First-principles data

| formula | space group | case | theory | remark | result |
|---|---|---|---|---|---|
| KLi6IrO6 | R-3m | neutral Ir-on-Li antisite, 28-atom cell | rev-vdW-DF2 | doubtful: the run may have ended in a false, metastable or unconverged electronic or spin state | density of states within about 0.4 eV of the Fermi energy 0.369 states/eV per atom; spin polarization ratio near the Fermi energy -8.58 %; total magnetization of the cell 0.815 μB; maximum site-projected spin moment 0.287 μB |
| orthorhombic ferrosoferric oxide (Fe₃O₄) | Amm2 | B at the Fe position (site 1 of 2), 1 in 18 | r2SCAN meta-GGA | doubtful: the cells may differ in a second way, such as a distortion that only some of them made, so their differences needn't come from the stated change | density of states within about 0.4 eV of the Fermi energy 0.289 states/eV per atom |
| orthorhombic NbIr (001) | Pmma | 14.5 Å film | DFT (PBEsol) | - | density of states within about 0.4 eV of the Fermi energy 0.934 states/eV per atom |
| trigonal YSc₂ | P3̄m1 | - | r2SCAN+D3(BJ) | - | density of states within about 0.4 eV of the Fermi energy 1.628 states/eV per atom |
| tetragonal HfVAl₂ | P4/mmm | neutral C interstitial, 32-atom cell | DFT (PBEsol) | - | density of states within about 0.4 eV of the Fermi energy 0.740 states/eV per atom |
| Sr2Rh5Zn5 | Pmmm | neutral Rh vacancy (next to 3 Rh and 5 Zn), 24-atom cell | optB88-vdW | - | density of states within about 0.4 eV of the Fermi energy 0.587 states/eV per atom |
| hexagonal Y₆ZnTe₂ | P6̄2m | Se at the Te position, 1 in 6 | HSE12 | - | density of states within about 0.4 eV of the Fermi energy 0.809 states/eV per atom |
| hexagonal Ag₅Cu₂Al₇ | P6̄m2 | - | vdW-DF3-opt1 | - | density of states within about 0.4 eV of the Fermi energy 0.275 states/eV per atom |
| rhombohedral Co₂NiAl₅ | R3̄m | Cu at the Co position, 12.5% Cu | DFT (PBEsol) | - | density of states within about 0.4 eV of the Fermi energy 0.818 states/eV per atom; spin polarization ratio near the Fermi energy -45.88 %; total magnetization of the cell 11.16 μB; maximum site-projected spin moment 1.325 μB |
| Ti5Mo3 | Pmm2 | neutral Mo-on-Ti antisite (site 4 of 4), 32-atom cell | vdW-DF3-opt1 | - | density of states within about 0.4 eV of the Fermi energy 1.425 states/eV per atom |
| Sr2AuCu3Sn4 | C222 | - | DFT (PBEsol) | - | density of states within about 0.4 eV of the Fermi energy 0.401 states/eV per atom |
| orthorhombic Sc₃Te₄ | Cmmm | Cl at the Te position (5-fold site), 1 in 16 | r2SCAN meta-GGA | - | density of states within about 0.4 eV of the Fermi energy 0.450 states/eV per atom |